First-principles data

compound & space group & theory & result \\
\hline
orthorhombic Ag$_{2}$MgTeS$_{4}$ & Imma & DFT-r2SCAN & number of electrons in occupied 4d states per Ag atom 9.8; barycentre of the filled part of the Ag 4d band referenced to the Fermi energy -3.51 eV; number of electrons in occupied 5s states per Te atom 2.0; barycentre of the filled part of the Te 5s band referenced to the Fermi energy -11.94 eV; number of electrons in occupied 5p states per Te atom 3.1; number of electrons in occupied 3p states per S atom 4.9 \\
Sn2SCl2 & P21/m & r²SCAN+rVV10 & effective electron mass in the b direction 0.37 m_e; electron effective mass m$_{e}$* along the a direction 0.49 m_e; conduction-band effective mass normal to the (001) plane 10 m_e \\